SrNiPd4 [P-6m2] | DFT (r2SCAN) (remark: the magnetic order is undecided) | largest atomic moment 1.01 μB | magnetisation 0.00 T | size of the spin polarisation at Fermi level 0.00 % | lead of parallel spins over the best other order -1 meV per magnetic atom
Lu2Fe3CoSi4 [P4/nmm] | DFT (r2SCAN) | largest atomic moment 2.55 μB | magnetisation 0.58 T | size of the spin polarisation at Fermi level 20 % | lead of parallel spins over the best other order 6 meV per magnetic atom
TiTcO4 [P-421m] | r²SCAN+U | largest atomic moment 1.61 μB | magnetisation 0.00 T | lead of parallel spins over the best other order -166 meV per magnetic atom
Fe3CoAl4 [I4/mmm] | DFT (r2SCAN) | largest atomic moment 2.13 μB | magnetisation 0.12 T | size of the spin polarisation at Fermi level 5 %
Ni3Pd13Te2 [C2/m] | DFT (r2SCAN) (remark: the magnetic order is undecided) | largest atomic moment 1.17 μB | magnetisation 0.19 T | size of the spin polarisation at Fermi level 15 % | lead of parallel spins over the best other order 1 meV per magnetic atom
PtAlCrSe4 [Imma] | r²SCAN+rVV10 | largest atomic moment 2.92 μB | magnetisation 0.00 T | lead of parallel spins over the best other order -9 meV per magnetic atom
KBaNiIrO6 [C2/m] | DFT (r2SCAN) (remark: the magnetic order is undecided) | largest atomic moment 1.70 μB | magnetisation 0.00 T | lead of parallel spins over the best other order -0.9 meV per magnetic atom
CoZrRuO6 [P21] | r²SCAN+U (remark: the magnetic order is undecided) | largest atomic moment 1.36 μB | magnetisation 0.00 T
Th3SeS2 [P-6m2] | DFT (r2SCAN) (remark: the magnetic order is undecided) | largest atomic moment 0.06 μB | magnetisation 0.03 T | size of the spin polarisation at Fermi level 8 % | lead of parallel spins over the best other order 0.0 meV per magnetic atom
Fe3Rh4In [Im-3m] | DFT (r2SCAN) | largest atomic moment 3.46 μB | magnetisation 1.37 T | size of the spin polarisation at Fermi level 74 % | lead of parallel spins over the best other order 28 meV per magnetic atom
Ni2ZrS4 [P3m1] | r²SCAN+rVV10 | largest atomic moment 1.23 μB | magnetisation 0.00 T | size of the spin polarisation at Fermi level 55 %
KSr2OsTc2O9 [I4/mmm] | hybrid DFT (HSE06) | largest atomic moment 1.57 μB | magnetisation 0.00 T
Sr3WCr2MnCu2 [P-3m1] | DFT (r2SCAN) | largest atomic moment 3.85 μB | magnetisation 0.00 T | size of the spin polarisation at Fermi level 0.00 %
Mn2C [Pnnm] | DFT (r2SCAN) | largest atomic moment 2.55 μB | magnetisation 1.95 T | size of the spin polarisation at Fermi level 13 % | lead of parallel spins over the best other order 75 meV per magnetic atom
V2Mn3Al [P-3m1] | DFT (r2SCAN) | largest atomic moment 3.02 μB | magnetisation 0.59 T | size of the spin polarisation at Fermi level 57 %
FeMoO3 [R3c] | r²SCAN+U (remark: the magnetic order is undecided) | largest atomic moment 3.86 μB | magnetisation 0.00 T | lead of parallel spins over the best other order -202.9 meV per magnetic atom
KFeSiO4 [Cc] | r²SCAN+U | largest atomic moment 3.81 μB | magnetisation 0.00 T | lead of parallel spins over the best other order -8 meV per magnetic atom
Ti2CO2 [C2/m] | r²SCAN+rVV10 | largest atomic moment 0.48 μB | magnetisation 0.02 T | size of the spin polarisation at Fermi level 1 % | lead of parallel spins over the best other order -8 meV per magnetic atom
MgNpTiO6 [P-1] | DFT (r2SCAN) | largest atomic moment 0.94 μB | magnetisation 0.00 T | lead of parallel spins over the best other order -5.8 meV per magnetic atom
Sr3Mo2Al3 [Amm2] | DFT (r2SCAN) | largest atomic moment 0.03 μB | magnetisation 0.00 T | size of the spin polarisation at Fermi level 0.00 %
Sr2SnC3 [P-1] | r²SCAN+rVV10 | largest atomic moment 0.27 μB | magnetisation 0.00 T | size of the spin polarisation at Fermi level 0.00 % | lead of parallel spins over the best other order -7 meV per magnetic atom
FeNi3Ge3As [Pm] | DFT (r2SCAN) | largest atomic moment 1.74 μB | magnetisation 0.00 T | size of the spin polarisation at Fermi level 0.00 % | lead of parallel spins over the best other order -10 meV per magnetic atom
La5Ni3Fe3O18 [Cm] | r²SCAN+U | largest atomic moment 3.38 μB | magnetisation 0.52 T | size of the spin polarisation at Fermi level 100 % | lead of parallel spins over the best other order 35 meV per magnetic atom
CdGe2VO6 [R3] | r²SCAN+U (remark: the magnetic order is undecided) | largest atomic moment 2.26 μB | magnetisation 0.00 T | lead of parallel spins over the best other order -1 meV per magnetic atom
ThFe2B2 [Cmmm] | DFT (r2SCAN) | largest atomic moment 1.53 μB | magnetisation 0.00 T | size of the spin polarisation at Fermi level 0.00 % | lead of parallel spins over the best other order -33 meV per magnetic atom
V2CrNi [P42/mmc] | DFT (r2SCAN) | largest atomic moment 2.30 μB | magnetisation 0.00 T | size of the spin polarisation at Fermi level 0.00 % | lead of parallel spins over the best other order -257 meV per magnetic atom
Hf2VMn3 [P63/mmc] | DFT (r2SCAN) | largest atomic moment 2.58 μB | magnetisation 0.46 T | size of the spin polarisation at Fermi level 12 %
Li2VN2 [P42/nmc] | DFT (r2SCAN) (remark: the magnetic order is undecided) | largest atomic moment 0.81 μB | magnetisation 0.00 T | size of the spin polarisation at Fermi level 0.00 % | lead of parallel spins over the best other order -1 meV per magnetic atom
SrCo2NbN3 [P4/nmm] | DFT (r2SCAN) (remark: the magnetic order is undecided) | largest atomic moment 2.06 μB | magnetisation 0.27 T | size of the spin polarisation at Fermi level 41 % | lead of parallel spins over the best other order 0.0 meV per magnetic atom
V4PtGa3 [P-4m2] | DFT (r2SCAN) | largest atomic moment 1.28 μB | magnetisation 0.00 T | size of the spin polarisation at Fermi level 0.00 % | lead of parallel spins over the best other order -85 meV per magnetic atom
CuVMoI6 [P42/m] | r²SCAN+U+rVV10 | largest atomic moment 2.62 μB | magnetisation 0.00 T | lead of parallel spins over the best other order -62.2 meV per magnetic atom
Sm2MoMn3Ge4 [Pm] | DFT (r2SCAN) (remark: 4f moments left out; the magnetic order is undecided) | largest atomic moment 3.84 μB | magnetisation 0.00 T | size of the spin polarisation at Fermi level 0.00 %